First-principles data

[PBEsol] alpha-LiAlO2 (space group R-3m), +1.2% biaxial strain in the (0001) plane: lattice constant a = 2.837 Å, lattice constant c = 14.14 Å, density = 3.331 g/cm³, mean distance to the nearest neighbour = 1.975 Å, shortest distance from Li to its first shell of neighbours = 2.117 Å, longest distance from Li to its first shell of neighbours = 2.117 Å; vs measured: unstrained LiAlO2 (α, R-3m): a = 2.8, c = 14.216 Å, density = 3.4 g/cm³ (theoretical density)
[PBE] Pb3Hf2TiO9 (space group P4/mmm, No. 123), under an applied pressure of 8 GPa: lattice constant a = 4.049 Å, lattice constant c = 12.05 Å, density = 9.840 g/cm³, mean distance to the nearest neighbour = 2.156 Å, shortest distance from O to its first shell of neighbours = 1.900 Å, longest distance from O to its first shell of neighbours = 2.074 Å
[PBE] ZrNiCu (space group P-62m, No. 189), +1.5% [1-100] uniaxial strain: lattice constant a = 6.838 Å, lattice constant c = 3.397 Å, density = 7.791 g/cm³, mean distance to the nearest neighbour = 2.547 Å, shortest distance from Zr to its first shell of neighbours = 2.676 Å, longest distance from Zr to its first shell of neighbours = 2.942 Å
[PBE] WTi2V2C5 (space group R3m, No. 160): lattice constant a = 3.021 Å, lattice constant c = 37.07 Å, density = 7.510 g/cm³, mean distance to the nearest neighbour = 2.127 Å, shortest distance from C to its first shell of neighbours = 2.075 Å, longest distance from C to its first shell of neighbours = 2.178 Å
[PBE] ScAl2BN4 (space group Pm, No. 6): lattice constant a = 4.922 Å, lattice constant b = 3.130 Å, lattice constant c = 5.377 Å, density = 3.331 g/cm³, mean distance to the nearest neighbour = 1.752 Å, β of the conventional cell = 94.13 °
[PBE+D3(BJ)] InGa3Te4 (space group P3m1, No. 156): lattice constant a = 4.138 Å, lattice constant c = 16.79 Å, density = 5.564 g/cm³, mean distance to the nearest neighbour = 2.629 Å, shortest distance from In to its first shell of neighbours = 2.614 Å, longest distance from In to its first shell of neighbours = 2.819 Å
[rev-vdW-DF2] NiBr2 (space group R-3m), at 3 GPa: lattice constant a = 3.587 Å, lattice constant c = 17.23 Å, density = 5.671 g/cm³, mean distance to the nearest neighbour = 2.503 Å, mean distance from the Br site to its 3 nearest neighbours = 2.503 Å; vs measured: NiBr2 (CdCl2 type, R-3m) at ambient pressure: a = 3.708 Å; NiBr2 (R-3m) at ambient pressure: density = 5.098 g/cm³ (300 K)
[PBE] Mg4SnGeSi2N8 (space group P1, No. 1): lattice constant a = 5.165 Å, lattice constant b = 5.544 Å, lattice constant c = 6.666 Å, density = 3.974 g/cm³, mean distance to the nearest neighbour = 1.879 Å, shortest distance from Sn to its first shell of neighbours = 2.032 Å
[PBE] LiBGeO4 (space group I-4): lattice constant a = 4.551 Å, lattice constant c = 6.989 Å, density = 3.541 g/cm³, mean distance to the nearest neighbour = 1.603 Å; vs measured: a = 4.501, c = 6.898 Å
[PBE] lanthanum aluminate (LaAlO3) (space group I4/mcm, No. 140), -3% [001] uniaxial strain: lattice constant a = 5.436 Å, lattice constant c = 7.441 Å, density = 6.461 g/cm³, mean distance to the nearest neighbour = 2.023 Å, shortest distance from Al to its first shell of neighbours = 1.860 Å, longest distance from Al to its first shell of neighbours = 1.934 Å; vs measured: unstrained LaAlO3 (perovskite, R-3c): density = 6.532 g/cm³ (from unit-cell volume)
[r2SCAN] Zr2Ir (space group I4/mcm, No. 140), +1% equibiaxial strain in (001): lattice constant a = 6.569 Å, lattice constant c = 5.744 Å, density = 10.04 g/cm³, mean distance to the nearest neighbour = 2.820 Å, shortest distance from Zr to its first shell of neighbours = 2.820 Å, longest distance from Zr to its first shell of neighbours = 3.670 Å; vs measured: unstrained Zr2Ir (I4/mcm): a = 6.512, c = 5.673 Å
[PBE] Cd4PTe2Br (space group Pmm2): lattice constant a = 4.555 Å, lattice constant b = 9.348 Å, lattice constant c = 6.396 Å, density = 4.974 g/cm³, mean distance to the nearest neighbour = 2.657 Å
[PBE] Cd2HgS2Se (space group P3m1): lattice constant a = 4.277 Å, lattice constant c = 20.93 Å, density = 5.694 g/cm³, mean distance to the nearest neighbour = 2.606 Å, shortest distance from Cd to its first shell of neighbours = 2.576 Å, longest distance from Cd to its first shell of neighbours = 2.691 Å
[PBE+D3(BJ)] SnZrNb2S8 (space group P3m1, No. 156), -0.8% equibiaxial strain in (0001): lattice constant a = 3.466 Å, lattice constant c = 23.03 Å, density = 4.519 g/cm³, mean distance to the nearest neighbour = 2.511 Å, shortest distance from Zr to its first shell of neighbours = 2.524 Å, longest distance from Zr to its first shell of neighbours = 2.526 Å
[PBEsol] Fe3PtNi8 (space group Pmmm, No. 47), +1.5% equibiaxial strain in (100): lattice constant a = 3.478 Å, lattice constant b = 3.595 Å, lattice constant c = 10.74 Å, density = 10.29 g/cm³, mean distance to the nearest neighbour = 2.468 Å, shortest distance from Ni to its first shell of neighbours = 2.461 Å
[PBEsol] Mn6SiSnC2 (space group P4/mmm, No. 123), +1.2% equibiaxial strain in (001): lattice constant a = 5.427 Å, lattice constant c = 3.748 Å, density = 7.527 g/cm³, mean distance to the nearest neighbour = 2.051 Å, shortest distance from Si to its first shell of neighbours = 2.613 Å, longest distance from Si to its first shell of neighbours = 2.714 Å
[rev-vdW-DF2] TaSbBr (space group R3m, No. 160), under an applied pressure of 1 GPa: lattice constant a = 3.251 Å, lattice constant c = 45.39 Å, density = 9.172 g/cm³, mean distance to the nearest neighbour = 2.796 Å, mean distance from the Sb site to its 3 nearest neighbours = 2.917 Å
[r2SCAN] Cs2PbSnBr6 (space group I4/mmm, No. 139): lattice constant a = 8.318 Å, lattice constant c = 11.79 Å, density = 4.360 g/cm³, mean distance to the nearest neighbour = 3.168 Å
[r2SCAN] La2Ag3Cu3Al4 (space group Amm2): lattice constant a = 8.660 Å, lattice constant b = 5.418 Å, lattice constant c = 9.485 Å, density = 6.716 g/cm³, mean distance to the nearest neighbour = 2.704 Å, shortest distance from Ag to its first shell of neighbours = 2.657 Å
[LDA] NbW2Mo3 (space group C2/m, No. 12): lattice constant a = 9.941 Å, lattice constant b = 3.137 Å, lattice constant c = 6.283 Å, density = 13.39 g/cm³, mean distance to the nearest neighbour = 2.702 Å, β of the conventional cell = 108.7 °
[PBE+D3(BJ)] Bi4Te2Se (space group R-3m), +1.6% uniaxial strain along [1-100]: lattice constant a = 4.436 Å, lattice constant c = 40.60 Å, density = 8.512 g/cm³, mean distance to the nearest neighbour = 3.068 Å, shortest distance from Bi to its first shell of neighbours = 3.049 Å, longest distance from Bi to its first shell of neighbours = 3.104 Å
[PBEsol] TaSiCSn (space group Pmm2, No. 25), -1.6% equibiaxial strain in (001): lattice constant a = 2.920 Å, lattice constant b = 2.997 Å, lattice constant c = 7.368 Å, density = 8.748 g/cm³, mean distance to the nearest neighbour = 2.126 Å, shortest distance from Sn to its first shell of neighbours = 2.160 Å
[PBE] gadolinium monoxide (GdO) (space group R3m, No. 160): lattice constant a = 3.805 Å, lattice constant c = 9.334 Å, density = 7.374 g/cm³, mean distance to the nearest neighbour = 2.328 Å
[r2SCAN] Al4NPSb2 (space group R3m, No. 160): lattice constant a = 3.938 Å, lattice constant c = 39.28 Å, density = 3.743 g/cm³, mean distance to the nearest neighbour = 2.301 Å, shortest distance from P to its first shell of neighbours = 2.347 Å, longest distance from P to its first shell of neighbours = 2.417 Å